Computed values

YSc4InN6 (C2/m), +0.8% isotropic strain within the (001) plane by SevenNet-0 (machine-learned potential) => E_strain 1.760 meV/atom, average in-plane stress (σ_xx + σ_yy)/2 (tensile > 0) 2.851 GPa
ordered Sn0.5Ge0.5 (F-43m), -1.5% isotropic strain within the (110) plane by PET-OMat-S (machine-learned potential) => E_strain 4.127 meV/atom, average in-plane stress (σ_xx + σ_yy)/2 (tensile > 0) -1.506 GPa
VNiCu (Imm2), uniaxially strained by +3% along [001] by r²SCAN (remark: doubtful: it includes the strain energy of another functional's geometry) => E_strain 6.372 meV/atom
Y2GeSiO7 (Pm), -1% isotropic strain within the (001) plane by MACE-MPA-0 (machine-learned potential) => E_strain 1.714 meV/atom, average in-plane stress (σ_xx + σ_yy)/2 (tensile > 0) -2.010 GPa
PbSn4Se5 (I4/mmm), -0.8% isotropic strain within the (001) plane by LAK => E_strain 1.431 meV/atom, average in-plane stress (σ_xx + σ_yy)/2 (tensile > 0) -0.940 GPa
In2SbBi (P21/m), +0.8% biaxial strain in the (001) plane by PET-OMAD-S (machine-learned potential) => E_strain 0.387 meV/atom, average in-plane stress (σ_xx + σ_yy)/2 (tensile > 0) 0.254 GPa
zinc-blende ZnTe, uniaxially strained by +1.5% along [110] by PBE+D3(BJ) => E_strain 0.966 meV/atom, σ (uniaxial, tension positive) 0.905 GPa
RuCoNi2 (Cc), uniaxially strained by +1.2% along [100] by SevenNet-l3i5 (machine-learned potential) => E_strain 1.174 meV/atom, σ (uniaxial, tension positive) 2.653 GPa